Q: What does r2SCAN meta-GGA give for Cr3MnSi4 in R3, rhombohedral?
A: The formation enthalpy is -0.21 eV per atom.

Task: estimate the r2SCAN meta-GGA result for Mn2RhPt in I4/mmm, tetragonal.
Answer: magnetic moment 0.00 μ_B/atom